Calculated properties

NbSrF7 (space group P2_1/m) / r2SCAN meta-GGA / heat of formation -3.7 eV per atom
Ti4As3 (space group I-43d) / r2SCAN meta-GGA / heat of formation -1.0 eV per atom
sidorenkite (sodium manganese carbonophosphate) / r²SCAN+U / heat of formation -2.3 eV per atom
HgYb (space group Pm-3m) / r2SCAN meta-GGA / heat of formation -0.6 eV per atom
ThRb2Si3O9 (space group P6_3/m) / r2SCAN meta-GGA / heat of formation -3.1 eV per atom
orthorhombic manganese monophosphide / r2SCAN meta-GGA / heat of formation -0.6 eV per atom [measured: formation enthalpy -23 kcal/mol (298 K)]
MgBa4Si2N6 (space group Fddd) / r2SCAN meta-GGA / heat of formation -1.2 eV per atom
AuInTe2 (space group I-42m) / r²SCAN+rVV10 / heat of formation -0.3 eV per atom
kyanite-type Al2GeO5 (space group P-1) / r2SCAN meta-GGA / heat of formation -2.8 eV per atom
TiMnSr2O6 (space group Fm-3m) / r²SCAN+U / heat of formation -3.0 eV per atom
ABW-type LiZnAsO4·H2O / r2SCAN meta-GGA / heat of formation -1.5 eV per atom
WMg2O5 (space group Cmcm) / r2SCAN meta-GGA / heat of formation -2.7 eV per atom
AgYO2 (space group R-3m) / r2SCAN meta-GGA / heat of formation -2.5 eV per atom
table salt / r2SCAN meta-GGA / heat of formation -2.1 eV per atom [measured: formation enthalpy -411.15 kJ/mol (halite, 298 K)]
SrBi3 (space group Pm-3m) / r²SCAN+rVV10 / heat of formation -0.5 eV per atom
ReKF8 (space group P4/nmm) / r2SCAN meta-GGA / heat of formation -2.5 eV per atom